{"compound": "Cu2In2O5", "space_group": "P21212", "system": "start: r²SCAN", "method": "DFT (r²SCAN)", "band gap of the r2SCAN starting point for G0W0 [eV]": 1.05}
{"compound": "hexagonal O8Ti3Zn2", "space_group": "P63mc, #186", "method": "r2SCAN", "density [g/cm³]": 4.72, "E_hull (compound itself excluded from the hull) [meV atom⁻¹]": 42, "cohesive energy [eV per atom]": 5.84, "expt.": "ZnTi1.5O4 (alloy, spinel, Fd-3m): density = 4.52 g/cm³ (X-ray density)"}